First-principles data

[r2SCAN meta-GGA] B2 Cr5 Ge1 in I4/mcm: shear strain at the peak stress = 20 %, ideal shear strength of the (001) planes along a = 19.6 GPa
[r2SCAN meta-GGA] Gd6NiTe2 in P-62m: shear strain at the peak stress = 22 %, ideal shear strength of the (001) planes along a = 5.51 GPa
[r2SCAN meta-GGA] D022 TaAl3 in I4/mmm: shear strain at the peak stress = 30 %, ideal shear strength of the (001) planes along a = 19.6 GPa
[r2SCAN meta-GGA] Ca1 Ni1 Si3 in I4mm: shear strain at the peak stress = 22 %, ideal shear strength of the (001) planes along a = 12.96 GPa
[r2SCAN meta-GGA] B1 Cr2 in I4/mcm: shear strain at the peak stress = 30 %, ideal shear strength of the (001) planes along a = 42.4 GPa